[HSE06 ΔSCF on r²SCAN+rVV10 geometries] bare alpha-Al₂O₃ (0001), surface Al atom (bonded to 3 O, and to F of the adsorbate; 0.3 Å above the adsorbate-free surface's top heavy atom) beside intact adsorbed SiF4, coverage 0.73 × 10¹⁴ cm⁻² (remark: its lab check passed, but had no case like this; partly dissociated, with a bond stretched by over 18%; its calibration, in a metal, may not carry over; a bond of the surface opens): binding energy E_b of the aluminum 2p3/2 level with respect to the vacuum level of the surface without adsorbates (calibrated to one measured line) = 78.96 eV